Simulation summary

We ran LDA on hexagonal Ni$_2$Mo$_3$O$_8$ in P6$_3$mc and found that its ΔE$_f$ is -1.8 eV atom⁻¹.
We ran B3LYP on TlTaS3 in Pnma and found that its ΔE$_f$ is -1.0 eV atom⁻¹.